Simulation summary

compound & symmetry & functional & density of states within about 0.2 eV of the Fermi level [states/eV per atom] & mean Fermi velocity [10⁵ m/s] & shear modulus (Hill average) [GPa] & Young's modulus (Hill average) [GPa] & elastic constant C11 [GPa] & elastic constant C12 [GPa] \\
\hline
CSi$_3$ & #156 & PBEsol & 0.247 & 5.553 & 56.72 & 144.9 & 143.7 & 52.05 \\